EAM (force field) gives Ti2MoAl8Ni (P3m1) an elastic modulus C44 of 25.65 GPa, a highest Γ-point phonon frequency of the simulation cell of 417.0 1/cm, a Poisson's ratio νH in the Hill approximation of 0.332, a longitudinal wave velocity of the polycrystalline aggregate of 5.288 km s⁻¹, an aggregate shear-wave velocity VS of 2.653 km s⁻¹ and a Debye temperature from elastic wave velocities of 347.9 K.
MEAM (force field) predicts that FeCoNi3 (R3m, No. 160) has an elastic modulus C44 of 67.49 GPa, a Poisson's ratio νH in the Hill approximation of 0.318, a longitudinal wave velocity of the polycrystalline aggregate of 5.944 km s⁻¹, an aggregate shear-wave velocity VS of 3.068 km s⁻¹ and a Debye temperature from elastic wave velocities of 457.5 K.
PET-OMat-S (machine-learned potential) gives WMoPd4 (P4/mmm) an elastic modulus C44 of 102.2 GPa, a Poisson's ratio νH in the Hill approximation of 0.313, a longitudinal wave velocity of the polycrystalline aggregate of 4.879 km s⁻¹, an aggregate shear-wave velocity VS of 2.547 km s⁻¹ and a Debye temperature from elastic wave velocities of 341.7 K.
PBEsol predicts that MgFe3C (Pm-3m, No. 221) has an elastic modulus C44 of 93.46 GPa, a maximum site-projected spin moment of 1.425 Bohr magnetons, a Poisson's ratio νH in the Hill approximation of 0.273, a longitudinal wave velocity of the polycrystalline aggregate of 7.635 km s⁻¹, an aggregate shear-wave velocity VS of 4.270 km s⁻¹ and a Debye temperature from elastic wave velocities of 640.6 K.
MACE-MPA-0 (machine-learned potential) predicts that VMnGa (I4mm, No. 107) has an elastic modulus C44 of 96.14 GPa, a Poisson's ratio νH in the Hill approximation of 0.260, a longitudinal wave velocity of the polycrystalline aggregate of 5.855 km s⁻¹, an aggregate shear-wave velocity VS of 3.334 km s⁻¹ and a Debye temperature from elastic wave velocities of 469.7 K.
MACE-MPA-0 (machine-learned potential) predicts that Pt5Cu4 (I4/mmm, No. 139) has an elastic modulus C44 of 82.46 GPa, a Poisson's ratio νH in the Hill approximation of 0.357, a longitudinal wave velocity of the polycrystalline aggregate of 4.138 km s⁻¹, an aggregate shear-wave velocity VS of 1.949 km s⁻¹ and a Debye temperature from elastic wave velocities of 270.0 K.
SevenNet-0 (machine-learned potential) gives ScAlInGaO6 (R3, No. 146) an elastic modulus C44 of 73.52 GPa, a highest Γ-point phonon frequency of the simulation cell of 645.9 1/cm, an enthalpy of mixing ΔH_mix from the R3 end members ScIn2GaO6 and ScAl2GaO6 of 3.808 meV atom⁻¹, a Poisson's ratio νH in the Hill approximation of 0.318, a longitudinal wave velocity of the polycrystalline aggregate of 7.292 km s⁻¹ and an aggregate shear-wave velocity VS of 3.767 km s⁻¹.
PET-MAD-S 1.6 (machine-learned potential) gives Sc2HfGa (P4/mmm, No. 123) an elastic modulus C44 of 72.72 GPa, a Poisson's ratio νH in the Hill approximation of 0.273, a longitudinal wave velocity of the polycrystalline aggregate of 4.405 km s⁻¹, an aggregate shear-wave velocity VS of 2.461 km s⁻¹ and a Debye temperature from elastic wave velocities of 295.5 K.
PET-MAD-S 1.6 (machine-learned potential) gives InN (P42/mnm, No. 136) an elastic modulus C44 of 46.02 GPa, a Poisson's ratio νH in the Hill approximation of 0.342, a Vickers hardness predicted by an empirical model of 6.933 GPa, a longitudinal wave velocity of the polycrystalline aggregate of 5.387 km s⁻¹, an aggregate shear-wave velocity VS of 2.638 km s⁻¹ and a Debye temperature from elastic wave velocities of 348.5 K. In the lab, InN (P63mc) shows a Debye temperature of 660 K (298 K). In the lab, InN (wurtzite, P63mc) shows a Knoop hardness of 1140 kgf/mm².
PET-OMat-S (machine-learned potential) predicts that Ta4RhCo (P4/mcc, No. 124) has an elastic modulus C44 of 62.58 GPa, a Poisson's ratio νH in the Hill approximation of 0.366, a longitudinal wave velocity of the polycrystalline aggregate of 4.503 km s⁻¹, an aggregate shear-wave velocity VS of 2.072 km s⁻¹ and a Debye temperature from elastic wave velocities of 273.5 K.
PBEsol predicts that RhInBi (F-43m, No. 216) has an elastic modulus C44 of 24.41 GPa, a Poisson's ratio νH in the Hill approximation of 0.374, a longitudinal wave velocity of the polycrystalline aggregate of 3.623 km s⁻¹, an aggregate shear-wave velocity VS of 1.627 km s⁻¹ and a Debye temperature from elastic wave velocities of 193.8 K.
SevenNet-l3i5+D3(BJ) (machine-learned potential) gives Cs2NiCl5 (I4mm) an elastic modulus C44 of 6.47 GPa, a highest Γ-point phonon frequency of the simulation cell of 337.2 1/cm, a Poisson's ratio νH in the Hill approximation of 0.330, a longitudinal wave velocity of the polycrystalline aggregate of 2.433 km s⁻¹, an aggregate shear-wave velocity VS of 1.225 km s⁻¹ and a Debye temperature from elastic wave velocities of 127.8 K.
PET-OMAD-S (machine-learned potential) predicts that Zr3Hf3Ge2P (P-62m) has an elastic modulus C44 of 84.40 GPa, a highest Γ-point phonon frequency of the simulation cell of 401.7 1/cm, a Poisson's ratio νH in the Hill approximation of 0.257, a longitudinal wave velocity of the polycrystalline aggregate of 4.832 km s⁻¹, an aggregate shear-wave velocity VS of 2.763 km s⁻¹ and a Debye temperature from elastic wave velocities of 343.9 K.
PET-MAD-S 1.6 (machine-learned potential) predicts that Ca4Zn2Al (R-3m, No. 166) has an elastic modulus C44 of 21.65 GPa, a Poisson's ratio νH in the Hill approximation of 0.214, a longitudinal wave velocity of the polycrystalline aggregate of 4.600 km s⁻¹, an aggregate shear-wave velocity VS of 2.775 km s⁻¹ and a Debye temperature from elastic wave velocities of 300.0 K.
revPBE0 gives Cs2MgCl4 (I4/mmm, No. 139) an elastic modulus C44 of 5.27 GPa, a Poisson's ratio νH in the Hill approximation of 0.267, a longitudinal wave velocity of the polycrystalline aggregate of 2.872 km s⁻¹, an aggregate shear-wave velocity VS of 1.619 km s⁻¹ and a Debye temperature from elastic wave velocities of 166.2 K.
PET-OMat-S (machine-learned potential) gives ZrPd5In4 (P4/mmm, No. 123) an elastic modulus C44 of 34.34 GPa and a Poisson's ratio νH in the Hill approximation of 0.382.
PET-OMat-S (machine-learned potential) gives Cu2NiAlTe4 (I-42m, No. 121) an elastic modulus C44 of 10.53 GPa, a highest Γ-point phonon frequency of the simulation cell of 278.6 1/cm, an enthalpy of mixing ΔH_mix from the I-42m end members Cu3AlTe4 and Ni3AlTe4 of 4.543 meV atom⁻¹, a Poisson's ratio νH in the Hill approximation of 0.431, a longitudinal wave velocity of the polycrystalline aggregate of 3.362 km s⁻¹ and an aggregate shear-wave velocity VS of 1.169 km s⁻¹.
EAM (force field) predicts that WFe2Al (P4/mmm) has an elastic modulus C44 of 75.56 GPa, a Poisson's ratio νH in the Hill approximation of 0.315, a longitudinal wave velocity of the polycrystalline aggregate of 4.801 km s⁻¹, an aggregate shear-wave velocity VS of 2.497 km s⁻¹ and a Debye temperature from elastic wave velocities of 348.0 K.
PET-MAD-S 1.6 (machine-learned potential) gives Ti2NbCN2 (I4/mmm, No. 139) an elastic modulus C44 of 125.6 GPa, a Poisson's ratio νH in the Hill approximation of 0.244, a longitudinal wave velocity of the polycrystalline aggregate of 8.748 km s⁻¹, an aggregate shear-wave velocity VS of 5.088 km s⁻¹ and a Debye temperature from elastic wave velocities of 775.2 K.
PET-OMat-S (machine-learned potential) gives ScAg8 (I4/mmm, No. 139) an elastic modulus C44 of 35.33 GPa, a Poisson's ratio νH in the Hill approximation of 0.389, a longitudinal wave velocity of the polycrystalline aggregate of 3.538 km s⁻¹, an aggregate shear-wave velocity VS of 1.509 km s⁻¹ and a Debye temperature from elastic wave velocities of 193.0 K.
MACE-MPA-0 (machine-learned potential) gives MgY2Pd3 (P4/mmm, No. 123) an elastic modulus C44 of 35.59 GPa, a Poisson's ratio νH in the Hill approximation of 0.329, a longitudinal wave velocity of the polycrystalline aggregate of 4.218 km s⁻¹, an aggregate shear-wave velocity VS of 2.131 km s⁻¹ and a Debye temperature from elastic wave velocities of 261.9 K.
SevenNet-l3i5 (machine-learned potential) predicts that Sc6TaO12 (R-3, No. 148) has an elastic modulus C44 of 61.49 GPa, a Poisson's ratio νH in the Hill approximation of 0.334, a longitudinal wave velocity of the polycrystalline aggregate of 6.717 km s⁻¹, an aggregate shear-wave velocity VS of 3.354 km s⁻¹ and a Debye temperature from elastic wave velocities of 493.3 K.
PBEsol gives AcCuTeO6 (P312) an elastic modulus C44 of 56.90 GPa, a maximum site-projected spin moment of 0.930 Bohr magnetons, a Poisson's ratio νH in the Hill approximation of 0.330, a longitudinal wave velocity of the polycrystalline aggregate of 5.323 km s⁻¹, an aggregate shear-wave velocity VS of 2.682 km s⁻¹ and a Debye temperature from elastic wave velocities of 373.0 K.
PET-MAD-S 1.6 (machine-learned potential) predicts that WPt5 (R32, No. 155) has an elastic modulus C44 of 61.65 GPa, a Poisson's ratio νH in the Hill approximation of 0.365, a longitudinal wave velocity of the polycrystalline aggregate of 4.213 km s⁻¹, an aggregate shear-wave velocity VS of 1.941 km s⁻¹ and a Debye temperature from elastic wave velocities of 262.1 K.
SevenNet-l3i5 (machine-learned potential) predicts that ordered Mg0.4Zn0.6S0.4Te0.6 (R3m, No. 160) has an elastic modulus C44 of 16.24 GPa, a Poisson's ratio νH in the Hill approximation of 0.328, a longitudinal wave velocity of the polycrystalline aggregate of 4.095 km s⁻¹, an aggregate shear-wave velocity VS of 2.073 km s⁻¹ and a Debye temperature from elastic wave velocities of 229.8 K.
PET-OMAD-S (machine-learned potential) predicts that Ta5W2 (R-3m, No. 166) has an elastic modulus C44 of 40.90 GPa, a Poisson's ratio νH in the Hill approximation of 0.402, a longitudinal wave velocity of the polycrystalline aggregate of 3.801 km s⁻¹, an aggregate shear-wave velocity VS of 1.541 km s⁻¹ and a Debye temperature from elastic wave velocities of 202.0 K.
PET-OMat-S (machine-learned potential) gives GdCu2Ge2 (I4/mmm, No. 139) an elastic modulus C44 of 56.69 GPa, a Poisson's ratio νH in the Hill approximation of 0.272, a longitudinal wave velocity of the polycrystalline aggregate of 4.467 km s⁻¹, an aggregate shear-wave velocity VS of 2.501 km s⁻¹ and a Debye temperature from elastic wave velocities of 320.6 K.
PET-OMat-S (machine-learned potential) gives Fe4Rh5Zn (P4/mmm) an elastic modulus C44 of 104.8 GPa, a Poisson's ratio νH in the Hill approximation of 0.330, a longitudinal wave velocity of the polycrystalline aggregate of 5.300 km s⁻¹, an aggregate shear-wave velocity VS of 2.671 km s⁻¹ and a Debye temperature from elastic wave velocities of 373.4 K.
MACE-MPA-0 (machine-learned potential) gives Rb2LiMnH6 (P-3m1) an elastic modulus C44 of 6.56 GPa, a Poisson's ratio νH in the Hill approximation of 0.249, a longitudinal wave velocity of the polycrystalline aggregate of 3.776 km s⁻¹, an aggregate shear-wave velocity VS of 2.184 km s⁻¹ and a Debye temperature from elastic wave velocities of 298.7 K.
PET-OMat-S (machine-learned potential) predicts that Y3Ag2Al (P-3m1, No. 164) has an elastic modulus C44 of 25.66 GPa, a Poisson's ratio νH in the Hill approximation of 0.315, a longitudinal wave velocity of the polycrystalline aggregate of 4.120 km s⁻¹, an aggregate shear-wave velocity VS of 2.144 km s⁻¹ and a Debye temperature from elastic wave velocities of 247.1 K.
PBEsol gives RaPo (Fm-3m) an elastic modulus C44 of 8.46 GPa, a Poisson's ratio νH in the Hill approximation of 0.275, a longitudinal wave velocity of the polycrystalline aggregate of 2.488 km s⁻¹, an aggregate shear-wave velocity VS of 1.387 km s⁻¹ and a Debye temperature from elastic wave velocities of 126.3 K.
PET-OMat-S (machine-learned potential) predicts that Hf3Ti3Ge2Si (P-62m, No. 189) has an elastic modulus C44 of 95.74 GPa, a Poisson's ratio νH in the Hill approximation of 0.265, a longitudinal wave velocity of the polycrystalline aggregate of 5.161 km s⁻¹, an aggregate shear-wave velocity VS of 2.920 km s⁻¹ and a Debye temperature from elastic wave velocities of 371.2 K.